{"formula": "β-Si3N4", "sg": "P63/m", "case": "Ti on Si's site next to a vacancy of N, charge 0, spin 1/2, on the N site with 3 Si at a mean 1.73 Å, about Cs symmetry, nucleus: N with 3 Si at 1.73 to 1.75 Å, 3.51 Å from the atom with the most spin, mean of 2 alike", "xc": "DD-PBE0 on HSE06 geometries", "¹⁴N Fermi contact hyperfine constant [MHz]": 4.79, "dipolar hyperfine coupling T of ¹⁴N (A∥ = A_iso + 2T) [MHz]": 1.07, "¹⁴N NQCC [MHz]": -2.40, "local spin population from Voronoi analysis [electrons]": 0.019}